First-principles data

DFT (r2SCAN) predicts that Pb substituting for In in BaMgAg2In2 (P-3m1) (25% Pb) has a lattice constant a of 4.747 Å, a lattice constant c of 8.257 Å, a mean distance from the doped site to its 10 nearest neighbours of 3.240 Å and a change in volume per atom of 0.867 %.
SevenNet-l3i5 (machine-learned potential) gives a neutral sulfur vacancy defect (site 3 of 7) in Cd₃HgZn₃S₇ (R3m) (vs. pure elements, 42 atoms/cell) a formation energy of 1.84 eV.